Calculated properties

monoclinic MnAlZrO₅ in P2₁/c, monoclinic
functional: r2SCAN+U
maximum local magnetic moment: 3.24 Bohr magnetons
saturation magnetization: 0.00 T
energy advantage of parallel spin alignment over the best alternative arrangement: -18 meV per magnetic atom

monoclinic NbFe₄Ru₂Al₅ in P2/m, monoclinic, double counting: fixed, bands: pbesol, kelvin: 600
functional: PBEsol+DMFT at 600 K with a fixed double counting
magnetic-ion contribution to the states at the poorer edge of the DMFT gap (0 if there is no gap or a wide band sets it): 0.00 %

monoclinic Sr₅VSb₄ in C2, monoclinic
functional: r²SCAN
cell volume per atom: 34 Å^3/atom

rhombohedral CsLiMgH₄ in R3m, rhombohedral
functional: r²SCAN
cell volume per atom: 15 Å^3/atom